Computed values

the gas-phase TS connecting SiH<sub>3</sub>N(CH<sub>3</sub>)<sub>2</sub> + CH<sub>3</sub>CH<sub>2</sub>OH with SiH<sub>2</sub>(N(CH<sub>3</sub>)<sub>2</sub>)(OCH<sub>2</sub>CH<sub>3</sub>) + H<sub>2</sub> by protolysis (singlet pathway) was studied in ωB97X-D3(BJ), where its Si-H distance (breaking bond) equals 1.78 Å, its order of the breaking silicon-hydrogen bond from Mayer analysis equals 0.52, its H-O distance (breaking bond) equals 1.13 Å, its order of the breaking hydrogen-oxygen bond from Mayer analysis equals 0.52, its interatomic distance R(Si-O) of the incipient bond equals 1.86 Å and its MBO of the forming Si–O bond equals 0.62.
Within B3LYP-D4/C-PCM, the intermediate in the aqueous oxidation of the Si-H bond of Si(SiH3)3-H (a cluster model of silicon) by HO2⁻ (no further explicit waters, etchant at 1 mol/L, multistep oxidation; at this point: adduct) is found to have a Si(central)–H(leaving) bond length of 1.503 Å, a d(Si–O) of the new bond of 1.859 Å and an angle between the newly formed bond and the leaving-group bond of 91 °.